Simulation summary

Formula  System  Method  Remark  Mean energy of the lowest Ti d level in the conduction band (above the valence band edge) [eV]  Bottom of the lowest Ti d level in the conduction band (above the valence band edge) [eV]  Top of the lowest Ti d level in the conduction band (above the valence band edge) [eV]  Filling of the lowest Ti d level in the conduction band [%]  Share on Ti of the lowest Ti d level in the conduction band [%]
InGaZnO<sub>4</sub> (R3m) doped with titanium to 7.7×10²⁰ atoms/cm³ (6.25% of the zinc sites)  non-SOC calculation, crystal with distinct Ga and Zn layers, ordered array of charge-neutral dopants, undoped lattice constants from r2SCAN  LAK on r²SCAN geometries  not checked against measurements  3.64  3.57  3.69  1  65
In2O3 (Ia-3) with Ti on 3.12% of the In sites (9.5×10²⁰ cm⁻³)  periodic array of neutral dopants, site beside 6 O, at the undoped r2SCAN lattice, site symmetry 2, no spin-orbit coupling  TASK on r²SCAN geometries  not checked against measurements; another form is close in energy, and other methods may prefer it  4.14  3.97  4.56  0.0  77